First-principles data

At the HSE06 level, a phosphorus–magnesium defect pair (P(N)–Mg(Ga)) in GaN (energetically preferred configuration in each charge state) (remark: the pair may not be bound; not checked against measurements) shows a formation enthalpy change ΔHf of the defect (q = -1, EF = E_VBM) at -1.5% hydrostatic volumetric strain of 316 meV, a formation enthalpy change ΔHf of the defect (q = -1, EF = E_VBM) at +1.5% hydrostatic volumetric strain of -311 meV, a change in defect formation energy at -2% biaxial strain in the (001) plane for charge state -1, with the Fermi level at the VBM of 639 meV, a change in defect formation energy at +2% biaxial strain in the (001) plane for charge state -1, with the Fermi level at the VBM of -790 meV, a change in defect formation energy at -1% strain under uniaxial stress along [100], charge state -1, Fermi level at the VBM of 70 meV and a change in defect formation energy at +1% strain under uniaxial stress along [100], charge state -1, Fermi level at the VBM of -149 meV. At the HSE06 level, a nitrogen–titanium defect pair (N(i)–Ti(Si)) in 4H-CSi (energetically preferred configuration in each charge state) (remark: not checked against measurements) shows a hydrostatic strain-induced shift in formation energy for charge state q = 0 at ΔV/V = -1.5% of 324 meV, a hydrostatic strain-induced shift in formation energy for charge state q = 0 at ΔV/V = +1.5% of -315 meV, a change in defect formation energy at +2% biaxial strain in the (001) plane for charge state 0 of -1040 meV, a ΔE_form (-1% strain, uniaxial stress ∥ [100], q = 0, most stable orientation) of 92 meV and a ΔE_form (+1% strain, uniaxial stress ∥ [100], q = 0, most stable orientation) of -269 meV. According to HSE06, a gallium–arsenic defect pair (Ga(Ge)–As(Ge)) in Ge (energetically preferred configuration in each charge state) has a hydrostatic strain-induced shift in formation energy for charge state q = 0 at ΔV/V = -1.5% of 10 meV, a hydrostatic strain-induced shift in formation energy for charge state q = 0 at ΔV/V = +1.5% of -10 meV, a strain-induced change in formation energy of the defect in charge state 0, most favourable orientation, (001) biaxial strain of -2% of 13 meV, a strain-induced change in formation energy of the defect in charge state 0, most favourable orientation, (001) biaxial strain of +2% of -21 meV, a ΔE_form (-1% strain, uniaxial stress ∥ [110], q = 0, most stable orientation) of 3 meV and a ΔE_form (+1% strain, uniaxial stress ∥ [110], q = 0, most stable orientation) of -5 meV. According to HSE06, a hydrogen–sulfur defect pair (H(i)–S(O)) in baddeleyite-type HfO2 (energetically preferred configuration in each charge state) (remark: not checked against measurements) has a formation enthalpy change ΔHf of the defect (q = +3, EF = E_VBM) at -1.5% hydrostatic volumetric strain of 168 meV, a formation enthalpy change ΔHf of the defect (q = +3, EF = E_VBM) at +1.5% hydrostatic volumetric strain of -214 meV, a change in defect formation energy at -2% biaxial strain in the (001) plane for charge state +3, with the Fermi level at the VBM of 310 meV, a change in defect formation energy at +2% biaxial strain in the (001) plane for charge state +3, with the Fermi level at the VBM of -455 meV, a change in defect formation energy at -1% strain under uniaxial stress along [100], charge state +3, Fermi level at the VBM of -3 meV and a change in defect formation energy at +1% strain under uniaxial stress along [100], charge state +3, Fermi level at the VBM of -10 meV.